| crystal | space group | case | measured | theory | remark | result |
|---|---|---|---|---|---|---|
| rhombohedral iron titanium oxide (Fe₈TiO₁₄) | R3 | - | - | r2SCAN+U | - | elastic shear modulus 88 GPa; modulus of elasticity 231 GPa |
| anatase TiO₂ | I4₁/amd | - | density = 3.84 g/cm³ (anatase), cohesive energy = 6.5625 eV per atom (anatase, 0 K) | r2SCAN+rVV10 | - | calculated density 3.91 g/cm3; cohesive energy per atom 6.91 eV atom⁻¹ |
| tetragonal LaCu₁₆Hg₇AlSi₇Te₃₂ | P4̄2m | (001) surface plane | - | r²SCAN | may be polar | surface energy 0.37 J/m^2 |
| MgAl3PTe4 | P1 | - | - | evGW0 from r2SCAN | - | smallest direct gap from eigenvalue self-consistent GW0 3.37 eV |
| orthorhombic K₃Fe₆Co₁₈GeP₁₄ | Cmm2 | - | - | r²SCAN | - | magnetic moment per atom 0.00 μ_B/atom |
| cubic ordered V₃Ge₀.₅Si₀.₅ | Pm3̄ | (221) surface plane | - | r²SCAN | - | surface energy 2.48 J/m^2 |
| monoclinic yttrium scandium nitride (Y₄ScN₅) | C2/m | - | - | r2SCAN+rVV10 | - | calculated density 5.61 g/cm3; formation energy with respect to competing phases 39 meV per atom; cohesive energy per atom 6.60 eV atom⁻¹ |
| cubic barium gold arsenide (Ba₂AuAs) | Fm3̄m | - | - | r²SCAN | - | calculated density 7.14 g/cm3; cohesive energy per atom 3.73 eV atom⁻¹ |
| rhombohedral manganese hafnium oxide (MnHfO₃) | R3c | - | - | r2SCANh | - | calculated electronic band gap 4.25 eV |
| tetragonal B₁₈C₅N₁₇ | I4̄ | - | - | GGA-PBEsol | - | formation energy -1.06 eV atom⁻¹ |
| trigonal calcium copper vanadium oxide (Ca₇CuV₄O₁₂) | P3m1 | - | - | HSE | - | maximum local magnetic moment 2.23 Bohr magnetons; saturation magnetisation μ_0M_s 0.00 T; energetic preference for ferromagnetism over the lowest-lying alternative ordering -69 meV per magnetic atom |
| Na3NbO4 | C2/m | - | - | HSE | - | calculated minimum direct energy gap 5.65 eV; calculated band gap with SOC 5.61 eV |
| Pb3Sc4O12 | R3 | - | - | r²SCAN | - | mean atomic volume 12.4 A^3/atom |
| trigonal Cs₂Sc₆Ge₆N₃ | P3̄ | without spin polarization | - | r²SCAN | - | calculated density 4.50 g/cm3; cohesive energy per atom 4.55 eV atom⁻¹; electronic DOS g(E_F) 0.554 per eV per atom |
| monoclinic Na₂MgSnSi₄O₁₂ | P2/c | (010) surface plane | - | r²SCAN | - | surface energy 1.19 J/m^2 |
| cubic scandium aluminum oxide (Sc₃AlO₆) | Ia3̄ | - | - | r²SCAN | - | calculated density 3.87 g/cm3; formation energy with respect to competing phases 62 meV per atom; cohesive energy per atom 6.93 eV atom⁻¹ |
| rhombohedral intermetallic Ni₅Zn₃Ga₂ | R3̄m | - | - | r²SCAN | - | formation energy -0.31 eV atom⁻¹ |
| orthorhombic Al₃BC | Ibca | - | - | r²SCAN | - | magnetic moment per atom 0.00 μ_B/atom |
| monoclinic MnAsO₄ | P2₁/c | - | - | r²SCAN | - | calculated density 4.47 g/cm3; formation energy with respect to competing phases -3 meV per atom; cohesive energy per atom 4.56 eV atom⁻¹ |
| trigonal niobium gallium germanide (NbGaGe) | P3₂12 | - | - | r2SCAN+rVV10 | - | formation energy -0.32 eV atom⁻¹ |
| low-temperature Co₃Sn₂ | - | - | - | r²SCAN | the magnetic order is undecided | magnetic moment per atom 0.84 μ_B/atom |
| monoclinic zinc beryllium platinum telluride (Zn₂₄Be₇PtTe₃₂) | C2 | (401) surface plane | - | r²SCAN | - | surface energy 0.32 J/m^2 |
| rhombohedral Sn₂Te₂Se | R3̄m | (0001) surface plane | - | r²SCAN | - | surface energy 0.05 J/m^2 |
| orthorhombic cadmium titanium selenide (Cd₁₄TiSe₁₆) | Pma2 | - | - | HSE | - | calculated electronic band gap 1.82 eV |